r²SCAN gives an unsupported Ø 1.15 nm nanowire with [2$\bar{1}$$\bar{1}$0] axial orientation, made of tantalum heminitride (space group P$\bar{3}$m1) (24 atoms per unit cell, composition Ta$_{16}$N$_8$) (remark: magnetic here, unlike the bulk, perhaps spuriously) a largest local magnetic moment on any atom of 0.46 Bohr magnetons, an algebraically smallest magnetic moment on any atom (largest moment defined as positive) of -0.40 Bohr magnetons and a net magnetic moment per 24-atom cell (sum of atomic moments) of 0.13 Bohr magnetons.
r²SCAN gives decohesion between adjacent (11$\bar{2}$0) planes in molybdenum monophosphide (space group P$\bar{6}$m2) (WC-type, cleaved between atomic planes spaced 1.62 Å apart, both surfaces Mo/P-terminated) (remark: r2SCAN probably overstates the clean faces' magnetism) a largest local moment μ$_{max}$ for a cleavage gap opened by 1.4 Å without relaxation of 0.75 Bohr magnetons, a largest local moment μ$_{max}$ for a cleavage gap opened by 1.9 Å without relaxation of 1.01 Bohr magnetons, a largest local moment μ$_{max}$ for a cleavage gap opened by 2.6 Å without relaxation of 0.98 Bohr magnetons, a largest local moment μ$_{max}$ for a cleavage gap opened by 3.6 Å without relaxation of 0.99 Bohr magnetons and a largest magnetic moment on any atom after complete rigid separation of 1.01 Bohr magnetons.
r²SCAN predicts that decohesion between adjacent (111) planes in lead monoselenide (space group Fm$\bar{3}$m) (cleaved between atomic layers 1.78 Å apart, one surface Se-terminated and the other Pb-terminated) (remark: may depend on the slab's thickness) has a largest magnetic moment on any atom after complete rigid separation of 0.35 Bohr magnetons.
r²SCAN gives (10$\bar{1}$0) cleavage through a layer of interstitial H in trisilicon tetranitride (space group P6$_3$/m) (structure type: β-Si$_3$N$_4$, 9.06 H/nm² = 2 per in-plane primitive cell, net cell charge: 0, interlayer distance at cut: 1.24 Å, termination: Si on both sides) (remark: the guest affects this cut only indirectly) a largest local moment μ$_{max}$ for a cleavage gap opened by 1.4 Å without relaxation of 0.22 Bohr magnetons, a largest local moment μ$_{max}$ for a cleavage gap opened by 2.2 Å without relaxation of 0.42 Bohr magnetons and a largest magnetic moment on any atom after complete rigid separation of 0.46 Bohr magnetons.
r²SCAN gives (111) cleavage with P replacing Si atoms at the fracture plane in elemental silicon (space group Fd$\bar{3}$m) (1 P per primitive in-plane unit cell (planar density 7.8 × 10¹⁴ cm⁻²), electrically neutral cell, fracture plane between layers originally 2.36 Å apart) a largest local moment μ$_{max}$ for a cleavage gap opened by 0.65 Å without relaxation of 0.11 Bohr magnetons, a largest local moment μ$_{max}$ for a cleavage gap opened by 0.9 Å without relaxation of 0.16 Bohr magnetons, a largest local moment μ$_{max}$ for a cleavage gap opened by 1.4 Å without relaxation of 0.23 Bohr magnetons, a largest local moment μ$_{max}$ for a cleavage gap opened by 2.2 Å without relaxation of 0.26 Bohr magnetons and a largest magnetic moment on any atom after complete rigid separation of 0.26 Bohr magnetons.
RPBE on rescaled PBEsol geometries gives an unsupported Ø 0.87 nm nanowire with [110] axial orientation, made of nickel (space group Fm$\bar{3}$m) (14 atoms per period) a largest local magnetic moment on any atom of 0.75 Bohr magnetons, an algebraically smallest magnetic moment on any atom (largest moment defined as positive) of 0.71 Bohr magnetons and a net magnetic moment per 14-atom cell (sum of atomic moments) of 10.22 Bohr magnetons.
r²SCAN predicts that decohesion between adjacent (11$\bar{2}$0) planes in zirconium (space group P6$_3$/mmc) (interlayer spacing 1.62 Å at the cleavage plane) (remark: r2SCAN probably overstates the clean faces' magnetism) has a largest local moment μ$_{max}$ for a cleavage gap opened by 1.05 Å without relaxation of 0.14 Bohr magnetons, a largest local moment μ$_{max}$ for a cleavage gap opened by 1.4 Å without relaxation of 0.23 Bohr magnetons, a largest local moment μ$_{max}$ for a cleavage gap opened by 1.9 Å without relaxation of 0.32 Bohr magnetons, a largest local moment μ$_{max}$ for a cleavage gap opened by 2.6 Å without relaxation of 0.34 Bohr magnetons, a largest local moment μ$_{max}$ for a cleavage gap opened by 3.6 Å without relaxation of 0.33 Bohr magnetons and a largest magnetic moment on any atom after complete rigid separation of 0.31 Bohr magnetons.
r²SCAN predicts that cleavage on the (111) plane of InAs (space group F-43m) (cut between atomic planes 2.65 Å apart, with In outermost on one side and As on the other) (remark: may depend on the slab's thickness) has a largest magnetic moment on any atom after complete rigid separation of 0.32 Bohr magnetons.
r²SCAN predicts that a freestanding 0.44-nm-thick (110)-oriented thin film of Ru$_2$Al$_3$ (space group I4/mmm) (thickness of 2 atomic planes) (remark: magnetic here, unlike the bulk, perhaps spuriously; functionals differ widely on its moments) has a largest local magnetic moment on any atom of 0.37 Bohr magnetons, an algebraically smallest magnetic moment on any atom (largest moment defined as positive) of -0.01 Bohr magnetons and a net magnetic moment per 10-atom cell (sum of atomic moments) of 1.46 Bohr magnetons.
PBEsol predicts that (100) cleavage through a layer of interstitial H in elemental iron (space group Im$\bar{3}$m) (H coverage 3.22 atoms nm⁻² or 1 per 4 primitive 1×1 cells, no net cell charge, cleavage through a 1.39 Å interlayer gap) has a largest local moment μ$_{max}$ for a cleavage gap opened by 0.25 Å without relaxation of 2.41 Bohr magnetons, a largest local moment μ$_{max}$ for a cleavage gap opened by 0.45 Å without relaxation of 2.51 Bohr magnetons, a largest local moment μ$_{max}$ for a cleavage gap opened by 0.6 Å without relaxation of 2.56 Bohr magnetons, a largest local moment μ$_{max}$ for a cleavage gap opened by 0.65 Å without relaxation of 2.58 Bohr magnetons, a largest local moment μ$_{max}$ for a cleavage gap opened by 0.9 Å without relaxation of 2.64 Bohr magnetons and a largest local moment μ$_{max}$ for a cleavage gap opened by 1.4 Å without relaxation of 2.82 Bohr magnetons.
r²SCAN predicts that decohesion between adjacent (111) planes in aluminum monophosphide (space group F$\bar{4}$3m) (cleaved between atomic layers 2.37 Å apart, one surface Al-terminated and the other P-terminated) (remark: may depend on the slab's thickness) has a largest magnetic moment on any atom after complete rigid separation of 0.16 Bohr magnetons.
PBEsol on rescaled r2SCAN geometries gives an unsupported Ø 0.45 nm nanowire with [001] axial orientation, made of titanium disilicide (space group Cmcm) (4 atoms per unit cell, composition TiSi$_3$) (remark: partly reconstructed from the ideal cut) a largest local magnetic moment on any atom of 1.35 Bohr magnetons, an algebraically smallest magnetic moment on any atom (largest moment defined as positive) of -0.03 Bohr magnetons and a net magnetic moment per 4-atom cell (sum of atomic moments) of 1.32 Bohr magnetons.
r²SCAN gives cleavage on the (110) plane of TiAl (space group P4/mmm) (L10 structure, cut between atomic planes 1.41 Å apart, with Al outermost on one side and Ti on the other) (remark: r2SCAN probably overstates the clean faces' magnetism) a largest local moment μ$_{max}$ for a cleavage gap opened by 0.45 Å without relaxation of 0.59 Bohr magnetons, a largest local moment μ$_{max}$ for a cleavage gap opened by 0.6 Å without relaxation of 0.60 Bohr magnetons, a largest local moment μ$_{max}$ for a cleavage gap opened by 0.75 Å without relaxation of 0.60 Bohr magnetons, a largest local moment μ$_{max}$ for a cleavage gap opened by 0.8 Å without relaxation of 0.60 Bohr magnetons, a largest local moment μ$_{max}$ for a cleavage gap opened by 1.05 Å without relaxation of 0.60 Bohr magnetons and a largest local moment μ$_{max}$ for a cleavage gap opened by 1.4 Å without relaxation of 0.60 Bohr magnetons.
r²SCAN predicts that (100) cleavage with Pt replacing Mo atoms at the fracture plane in molybdenum (space group Im$\bar{3}$m) (Pt coverage 2.52 atoms nm⁻² or 1 per 4 primitive 1×1 cells, no net cell charge, cleavage through a 1.58 Å interlayer gap) (remark: r2SCAN probably overstates the clean faces' magnetism) has a largest local moment μ$_{max}$ for a cleavage gap opened by 2.2 Å without relaxation of 0.59 Bohr magnetons and a largest magnetic moment on any atom after complete rigid separation of 0.64 Bohr magnetons.
r²SCAN predicts that (111) cleavage with P replacing Ge atoms at the fracture plane in germanium (space group Fd$\bar{3}$m) (P coverage 1.79 atoms nm⁻² or 1 per 4 primitive 1×1 cells, no net cell charge, cleavage through a 2.46 Å interlayer gap) has a largest local moment μ$_{max}$ for a cleavage gap opened by 0.9 Å without relaxation of 0.12 Bohr magnetons, a largest local moment μ$_{max}$ for a cleavage gap opened by 1.4 Å without relaxation of 0.24 Bohr magnetons, a largest local moment μ$_{max}$ for a cleavage gap opened by 2.2 Å without relaxation of 0.27 Bohr magnetons and a largest magnetic moment on any atom after complete rigid separation of 0.28 Bohr magnetons.
PBEsol on rescaled r2SCAN geometries gives a freestanding 1.19-nm-thick (111)-oriented thin film of metallic silver (space group Fm$\bar{3}$m) (5-atomic-layer slab, ordered O adsorption on the top side at a coverage of 6.9 × 10¹⁴ atoms/cm²) a largest local magnetic moment on any atom of 0.30 Bohr magnetons, an algebraically smallest magnetic moment on any atom (largest moment defined as positive) of 0.00 Bohr magnetons and a net magnetic moment per 11-atom cell (sum of atomic moments) of 0.42 Bohr magnetons.
PBEsol on rescaled r2SCAN geometries gives an unsupported Ø 0.55 nm nanowire with [110] axial orientation, made of ditungsten nitride (space group I4$_1$/amd) (12 atoms per unit cell, composition W$_8$N$_4$) (remark: partly reconstructed from the ideal cut; functionals differ widely on its moments; its moments gain little, and may vanish with more k-points) a largest local magnetic moment on any atom of 0.06 Bohr magnetons, an algebraically smallest magnetic moment on any atom (largest moment defined as positive) of 0.00 Bohr magnetons and a net magnetic moment per 12-atom cell (sum of atomic moments) of 0.09 Bohr magnetons.
r²SCAN predicts that a free-standing 0.99 nm diameter [10-10] nanowire of Cu2Al3 (space group P-3m1) (38 atoms per repeat, as Al22Cu16) (remark: magnetic here, unlike the bulk, perhaps spuriously; another spin state competes) has a largest local magnetic moment on any atom of 0.09 Bohr magnetons, an algebraically smallest magnetic moment on any atom (largest moment defined as positive) of 0.00 Bohr magnetons and a net magnetic moment per 38-atom cell (sum of atomic moments) of 0.52 Bohr magnetons.
PBEsol on rescaled r2SCAN geometries predicts that a freestanding 1.05-nm-thick (0001)-oriented thin film of vanadium disilicide (space group P6$_2$22) (thickness of 5 atomic planes) has a largest local magnetic moment on any atom of 1.05 Bohr magnetons, an algebraically smallest magnetic moment on any atom (largest moment defined as positive) of -0.01 Bohr magnetons and a net magnetic moment per 15-atom cell (sum of atomic moments) of 2.39 Bohr magnetons.
RPBE on rescaled r2SCAN geometries predicts that a free-standing 0.94 nm diameter [110] nanowire of Al3Ti (space group I4/mmm) (D022 structure, 24 atoms per repeat, as Al18Ti6) has a largest local magnetic moment on any atom of 1.09 Bohr magnetons, an algebraically smallest magnetic moment on any atom (largest moment defined as positive) of 0.00 Bohr magnetons and a net magnetic moment per 24-atom cell (sum of atomic moments) of 4.38 Bohr magnetons.
r²SCAN gives (111) cleavage with Mn replacing Rh atoms at the fracture plane in elemental rhodium (space group Fm$\bar{3}$m) (Mn coverage 4.0 atoms nm⁻² or 1 per 4 primitive 1×1 cells, no net cell charge, cleavage through a 2.19 Å interlayer gap) (remark: r2SCAN probably overstates the clean faces' magnetism) a largest magnetic moment on any atom after complete rigid separation of 3.91 Bohr magnetons.